GGA-PBEsol run on antipolar Pbca-Hf0.5Zr0.5O2 with 6.25% of the host cations replaced by scandium and 1.56% of the oxygen sites left vacant to compensate, epitaxial constraint: polar phase (111), biaxial strain -1%, orientation of lowest energy for this phase, 1 SQS, Hf15Zr15Sc2O63 (remark: not checked against measurements) finished: shortest pseudocubic lattice parameter = 4.990 Å, intermediate pseudocubic lattice parameter = 5.060 Å, largest of the three pseudocubic cell lengths = 5.204 Å
GGA-PBEsol run on tetragonal (P42/nmc) ZrO2 with Ce on 9.38% of the cation sites, stress-free, one quasi-random Zr29Ce3O64 cell finished: shortest pseudocubic lattice parameter = 5.100 Å, intermediate pseudocubic lattice parameter = 5.107 Å, largest of the three pseudocubic cell lengths = 5.192 Å
GGA-PBEsol run on Be:Hf0.5Zr0.5O2 in the non-polar Pbcn phase, with Be on 3.12% of cation sites and compensating V_O on 1.56% of O sites, fully relaxed, single Zr16Hf15BeO63 SQS (remark: not checked against measurements) finished: shortest pseudocubic lattice parameter = 4.970 Å, intermediate pseudocubic lattice parameter = 5.183 Å, largest of the three pseudocubic cell lengths = 5.652 Å
DFT-LDA run on antipolar Pbca-ZrO2 with 6.25% of the host cations replaced by gadolinium and 1.56% of the oxygen sites left vacant to compensate, epitaxial constraint: polar phase (001), biaxial strain +1%, orientation of lowest energy for this phase, 1 SQS, Zr30Gd2O63 (remark: not checked against measurements) finished: shortest pseudocubic lattice parameter = 4.974 Å, intermediate pseudocubic lattice parameter = 5.093 Å, largest of the three pseudocubic cell lengths = 5.268 Å
DFT-LDA run on Si-doped antipolar orthorhombic Pbca HfO2 with 6.25% of the cation sites occupied by Si, epitaxial constraint: polar phase (111), biaxial strain -1%, orientation of lowest energy for this phase, 1 SQS, Hf30Si2O64 (remark: not checked against measurements) finished: shortest pseudocubic lattice parameter = 4.920 Å, intermediate pseudocubic lattice parameter = 4.976 Å, largest of the three pseudocubic cell lengths = 5.134 Å
r²SCAN+rVV10 run on antipolar Pbca-ZrO2 with 6.25% of the host cations replaced by yttrium and 1.56% of the oxygen sites left vacant to compensate, epitaxial constraint: polar phase (001), biaxial strain +1%, orientation of lowest energy for this phase, 1 SQS, Zr30Y2O63 (remark: not checked against measurements) finished: shortest pseudocubic lattice parameter = 5.015 Å, intermediate pseudocubic lattice parameter = 5.127 Å, largest of the three pseudocubic cell lengths = 5.333 Å
DFT-LDA run on antipolar orthorhombic (Pbca) HfO2 with Y on 6.25% of the cation sites, Si on 3.12% of the cation sites and compensating vacancies on 1.56% of the O sites, stress-free, one quasi-random Hf29Y2SiO63 cell (remark: not checked against measurements) finished: shortest pseudocubic lattice parameter = 4.966 Å, intermediate pseudocubic lattice parameter = 5.018 Å, largest of the three pseudocubic cell lengths = 5.171 Å
DFT-LDA run on monoclinic Hf0.5Zr0.5O2 (P21/c), epitaxial constraint: polar phase (111), biaxial strain +2%, orientation of lowest energy for this phase, 1 SQS, Hf16Zr16O64 (remark: not checked against measurements) finished: shortest pseudocubic lattice parameter = 4.903 Å, intermediate pseudocubic lattice parameter = 5.056 Å, largest of the three pseudocubic cell lengths = 5.281 Å